First-principles data

We ran PBEsol + a wind-force scattering model on the migration of a lattice Ni atom into a neighboring V_Ni site in orthorhombic NiAl3 in Pnma (hop length 3.77 Å, hop vector (0.5, 0, -0.39) in units of the lattice vectors a, b, c) (remark: the same calculation in r2SCAN missed its lab check; its sign is often wrong in transition metals; the jump passes through an intermediate minimum) and found that its electromigration wind-force coefficient K, Z*_wind × ρ, with j parallel to the jump vector (negative = force in the direction of electron flow) is -251 micro-ohm cm. We ran one-shot HSE06 on r²SCAN+rVV10 orbitals and geometries on a substrate-free Hf0.5Zr0.5O2 film 2 cation layers thick, cut parallel to the (211) plane of the antipolar Pbca crystal (indexing cell: 10.0 × 5.2 × 5.1 Å, cation order: alternating Hf/Zr planes, adsorbates: none) (remark: not checked against measurements) and found that its E_rel of the parent crystal (reference: bulk monoclinic P21/c) is 54.8 meV per cation. We ran PBEsol on randomly distributed substitutional Ir on Si sites in orthorhombic IrSi (iridium monosilicide) in Pnma (defect-to-lattice-site ratio 6.0:100, corresponding to 12% of the silicon positions) (remark: part may come from the host's own distortion; a cell changed shape, which a film might not allow) and found that its atomic RMSD from ideal lattice sites is 0.19 Å and its largest principal strain against the perfect crystal at equal volume (in any cell, uncertain by up to 2 points) is 6.2 %. When a free-standing (110) film of 8 cation layers cut from polar orthorhombic (Pca21) HfO2 (polar axis c, at +3% biaxial strain, bare) is calculated with LDA on r²SCAN+rVV10 geometries (remark: not checked against measurements), the surface energy σ (mean of both faces, relative to the equally strained crystal) is 1.7 J/m^2, the E_rel (ref. bulk m-phase, P21/c, at zero strain) is 685.5 meV per cation, the energy of the equally strained parent crystal relative to the unstrained bulk monoclinic (P21/c) phase is 168.4 meV per cation and the abs(E_vac(top face) − E_vac(bottom face)) is 0.00 eV. When the reaction SiHCl2* → SiHCl* + Cl* on Si-terminated MnP-type RhSi(011) (axes b < a < c) is calculated with rev-vdW-DF2, the Cl-Si separation at the saddle point for the dissociating bond is 2.40 Å, the abs(ν_imag) at the TS, rigid slab is 28 cm⁻¹, the q_Bader(ads) at the TS is -0.10 e and the ZPE difference between transition state and initial state is -0.01 eV. When an O vacancy near the interface of amorphous HfO2 on amorphous InGaZn4O7 (0.9 Å into the amorphous InGaZn4O7 from interface 2, total charge 0, reaction: the O vacancy + H2 → 2 H on its cations) is calculated with r²SCAN+rVV10 (remark: one path at one site in one model; more than one step, with one saddle converged; not checked against measurements), the transition-state energy, ETS, with the bare neutral site and H2 in the gas phase as the energy zero is 0.91 eV. We ran rev-vdW-DF2//r²SCAN+rVV10 on a full inhibitor layer of butylphosphonic acid (bound by BuPO3H2 → PC4H10O3* + ½ H2) on clean (110) facet of Mo (1.54 nm² supercell, coverage of 5.9 molecules/nm²) (remark: r2SCAN+rVV10 missed its lab check on layers' densities and losses; its electronic state is in doubt) and found that its mean reaction energy per molecule is -2.49 eV and its reaction energy for refilling the vacancy left by the most weakly bound molecule is -1.03 eV. We ran r2SCAN on F on O's site in InGaZnO4 in P2/m (Ga and Zn ordered in rows, charge +1, Cs symmetry, atom: the defect's F, with 1 Zn and 3 In as neighbours) and found that its largest principal self-force constant with all other atoms frozen is 8.33 eV/Å², its on-site IFC (intermediate axis, other atoms fixed) is 5.00 eV/Å² and its lowest eigenvalue of the single-atom Hessian (all other atoms frozen) is 4.26 eV/Å². We ran r²SCAN+rVV10 on HCOOH on the bare Cu2O(111) surface (undissociated, 0.81 molecules/nm²) (remark: partly dissociated, with a bond stretched by over 18%) and found that its shortest O(adsorbate)-Cu(surface) bond length is 1.85 Å, its shortest H(adsorbate)-O(surface) bond length is 1.26 Å, its shortest H···acceptor distance in an O-H···O hydrogen bond from the adsorbate is 1.26 Å, its largest change in O-H bond length on adsorption is 0.186 Å, its largest change in C-O bond length on adsorption is -0.075 Å and its largest change in C-H bond length on adsorption is -0.001 Å. We ran ωB97M-V//ωB97X-D3(BJ) on the reaction IrH(CO)3(g) + e⁻ → IrH(CO)2⁺(g) + CO(g) + 2e⁻ (remark: not checked against measurements) and found that its thermodynamic threshold (T = 0 K) is 9.86 eV. When the reaction [CHO2]* + Mo(CO)6 → [CHO2]Mo(CO)5* + CO at a full inhibitor layer of HCOOH (bound by HCOOH + OH* → CHO2* + H2O; 4.5 per nm²), less one molecule per cell, on amorphous Al2O3 with 7.2 OH per nm² (1.11 nm² cell) is calculated with optB88-vdW//r²SCAN+rVV10 (remark: not checked against measurements; one patch of a glass that a learned potential made; the slab has a lower form), the energy of the adsorbed products relative to the separated reactants is 0.03 eV and the reaction energy between isolated reactants and isolated products is 0.05 eV. When gaseous ZrCl4(NHMe2) (name: tetrachloro(dimethylamine)zirconium) is calculated with ωB97M-V//ωB97X-D3(BJ), the proportion of Cl 3p character in the vertically ionised molecular orbital is 98 % and the root-mean-square radius of the orbital emptied on vertical ionisation is 2.2 Å. When the band of the symmetric N-C stretch of CH3 bonded to N (mixed with the rock of CH3 bonded to N; one mode per cell) at the reacting site after the step N-H* + SiMe2(NMe2)2 → N-SiMe2(NMe2)* + HNMe2 on β-Si3N4(0001) functionalized with NH2 at 6.0/nm² and NH at 6.0/nm² (computational cell 1.5 nm² in area) is calculated with PBEsol (remark: not checked against measurements; the product may have lower forms), the integrated IR absorption intensity per cell, polarised along the surface normal is 18 km/mol. We ran scalar-relativistic MP2 on an isolated pair of neutral B and Mg atoms (lowest electronic state found, classical scattering by the repulsive part of the potential, by centre-of-mass energy) (remark: not checked against measurements) and found that its σMT(E = 100 eV) is 1.59 Å², its σMT(E = 300 eV) is 0.769 Å², its σMT(E = 1000 eV) is 0.298 Å² and its σMT(E = 3000 eV) is 0.0964 Å². We ran RPBE//r²SCAN+rVV10 on the reaction H* + H* → H2(g) (recombinative desorption) at the two atoms of one dimer (Ge-H and Ge-H) on Ge(001)-(2×1):Cl surface, apart from the reacting sites (slab model with a 2.56 nm² lateral cell) (remark: r2SCAN+rVV10 missed its lab check on barriers) and found that its activation barrier is 1.93 eV and its backward barrier from the adsorbed products is 1.08 eV. We ran ωB97M-V//PBE0-D3(BJ) on the gas-phase reaction SbMe3 + HF → SbMe2F + CH4 (remark: not checked against measurements; the barrier from the reactants' complex may be much higher) and found that its Δ‡H (one step, 298 K, from separated reactants) is 123.3 kJ/mol, its one-step Gibbs free energy barrier at 298 K and 1 bar relative to the separated reactants is 163 kJ/mol, its one-step Gibbs free energy barrier at 500 K and 1 bar relative to the separated reactants is 191 kJ/mol and its one-step Gibbs free energy barrier at 700 K and 1 bar relative to the separated reactants is 218 kJ/mol. When a pair made of a F atom occupying an O lattice site and an Al atom occupying a Sn lattice site (F_O–Al_Sn) in tetragonal rutile tin dioxide (ground-state structure at each charge state q) is calculated with HSE06 (remark: the supercell may bias an open shell's anisotropy; not checked against measurements), the minimum principal component of the elastic dipole tensor, charge state +1, Fermi level at the valence band maximum (positive for expansion) is -16.7 eV, the middle of the three eigenvalues of the elastic dipole P, charge state q = +1, Fermi level pinned at the VBM, P > 0 for expansion is -10.4 eV and the largest elastic dipole eigenvalue at charge +1, Fermi energy at the valence-band maximum (positive if the lattice expands) is 2.6 eV. When Ta3Sn in Pm-3n (r2SCAN structure) is calculated with HSE06 + Boltzmann transport with a constant relaxation time (remark: the same calculation in r2SCAN missed its lab check on Hall coefficients for a constant mean free path), the low-field ordinary Hall constant at 295 K (positive if hole-like) is 4.67 ×10⁻¹⁰ m³/C. When one He atom in low-density a-SiO2 (one amorphous cell, at its Si9O9 ring bottleneck, nearest atom 2.69 Å from the center in the gas-free matrix, minimum penetrant–matrix distance He–O 2.71 Å) is calculated with transition-state theory on r²SCAN+rVV10 (remark: not checked against measurements; the glass is a bond-switching model; may be far too high, as there is hardly a barrier; uncertain by an order of magnitude or more; a real film may be far more permeable), the log10 of that cell's dilute-gas permeability in mol/(m s Pa) at 25 °C is -12.7, the log10 of that cell's dilute-gas permeability in mol/(m s Pa) at 200 °C is -12.5, the log10 of that cell's dilute-gas permeability in mol/(m s Pa) at 400 °C is -12.4 and the log10 of that cell's dilute-gas permeability in mol/(m s Pa) at 900 °C is -12.3. We ran rev-vdW-DF2//r²SCAN+rVV10 on SiH(NMe2)3 adsorbed on bare Si0.5Ge0.5(100), with buckled dimers (p(2×2)) (undissociated, 0.82 molecules/nm²) (remark: the same calculation in r2SCAN+rVV10 missed its lab check; one random arrangement of the alloy) and found that its adsorption energy (negative if bound) is -1.43 eV. We ran r²SCAN+rVV10 on HfO2, tetragonal, S.G. P42/nmc, cation sites 12.5% Ga and 12.5% Ta (fully relaxed, single Hf24Ga4Ta4O64 SQS) (remark: the tetragonal cell is distorted, and is tetragonal only on average) and found that its ECN(Ga) is 4.5, its average length of bonds to Ga is 1.913 Å, its ECN(Hf) is 6.2, its average length of bonds to Hf is 2.111 Å, its ECN(Ta) is 5.6 and its average length of bonds to Ta is 1.987 Å. We ran ωB97M-V//ωB97X-D3(BJ) on gaseous F2 (name: fluorine) and found that its contribution of F 2p atomic orbitals to the molecular orbital holding the excess electron in the highly stretched anion is 99 % and its root-mean-square radius of the extra electron's orbital in the much stretched anion is 0.8 Å. When the aqueous cleavage of the Hf-O bond of Hf(OH)3-OZr(OH)3 (a cluster model of doped or mixed HfO2) by H2O2 (keeping its O-O bond) (extra explicit waters: 3, etchant: 1 M, path: new group binds to the metal first) is calculated with ωB97M-V/SMD//B3LYP-D4 (remark: this method missed its lab check; the metal has fewer neighbors than in many solids, so may react far more easily than its film; the metal may hold too few waters; ωB97M-V's barriers on metals are below measured ones; forms with a further bridge, which can be much lower, were left out), the gas-phase ΔEel part of the activation Gibbs energy at 25 °C is 36.9 kJ/mol, the implicit solvation term in ΔG‡ (25 °C) is 23.7 kJ/mol, the zero-point energy contribution to the Gibbs free energy of activation at 25 °C is -4.7 kJ/mol, the thermal contribution to the activation enthalpy (excluding zero-point energy) at 25 °C is -1.8 kJ/mol and the -TΔS term in the Gibbs free energy barrier at 25 °C is 3.1 kJ/mol. When In-doped wurtzite AlN with In on 8.33% of cation sites, confined to alternate (0001) planes (stress: 0, cell: Al44In4N48, polarization switching: homogeneous, path: via layered hexagonal) is calculated with r²SCAN+rVV10 (remark: this method missed its lab check; real films switch at far lower fields), the ideal coercive field from the steepest point of the switching energy profile, forward is 35.3 MV/cm and the backward intrinsic coercive field (maximum-slope estimate from the switching path) is 35.3 MV/cm. When HCOOH adsorbed on freestanding graphene (undissociated, 0.77 molecules/nm²) is calculated with rev-vdW-DF2//r²SCAN+rVV10, the adsorption energy (negative if bound) is -0.22 eV. When gaseous AlMe2(PH3) (name: dimethyl(phosphine)aluminium) is calculated with ωB97M-V//ωB97X-D3(BJ), the root-mean-square radius of the orbital emptied on vertical ionisation is 2.0 Å. We ran r²SCAN+rVV10 on wurtzite ZnO with Na on 8.33% of the cation sites and Al on 8.33% of the cation sites (stress-free, one quasi-random Zn40Na4Al4O48 cell, single domain) (remark: this method missed its lab check) and found that its piezoelectric modulus d33 is 14.6 pm/V, its piezoelectric modulus d31 is -6.8 pm/V, its piezoelectric modulus d15 is -13.5 pm/V and its clamped-film piezoelectric coefficient d33,f along c is 7.05 pm/V. We ran r²SCAN+rVV10 on a Cl atom (bonded to Al) of intact adsorbed AlCl3 on unpassivated silicon (100) in the p(2×2) tilted-dimer structure (0.85 nm⁻² coverage) and found that its Cl–Al bond length is 2.09 Å and its z coordinate relative to the highest non-hydrogen atom of the slab without adsorbate is 3.8 Å. When the reaction of Al(CH3)* with H* forming Al* and CH4* on Al/Sc-terminated Al3Sc(111) is calculated with rev-vdW-DF2 (remark: this method missed its lab check), the activation barrier from reactants adsorbed at infinite separation is 2.08 eV. When RhCl2 adsorbed on the Rh(111) surface precovered with 9.9 × 10^14 O atoms/cm² (slab area 1.01 × 10⁻¹⁴ cm² per cell) is calculated with rev-vdW-DF2 (remark: this method missed its lab check on clean surfaces; the layer rearranges into a higher form than its reference, and a lower one may exist; the search may have missed a lower arrangement of the layer), the ΔEf (vs. Rh(s), HCl(g), H2(g)) is 0.51 eV and the E_ads − E_ads(clean surface), positive if weaker is 1.77 eV. We ran RPBE//r²SCAN+rVV10 on the reaction EtSH → SEt* + H* (dissociative adsorption) on bare Cu(111) facet (slab model with a 0.88 nm² lateral cell) (remark: not checked against measurements) and found that its adsorption energy before reaction (negative if bound) is 0.06 eV, its ΔE_rxn from the separated reactants to the product is -0.21 eV and its reaction energy ΔE, separated reactants → product, at the most favorable site found is -0.33 eV. When Pca2_1 ZrO2:(La,Y) with 3.12% La and 3.12% Y on the cation sublattice and 1.56% charge-compensating V_O on the O sublattice (fully relaxed, single Zr30LaYO63 SQS) is calculated with r²SCAN+rVV10, the mean static dielectric constant at fixed strain is 25.5, the static dielectric constant along the long a axis at fixed strain is 21.9, the κ along b (static, fixed strain) is 26.4 and the static k value along the polar c axis at fixed strain is 28.1.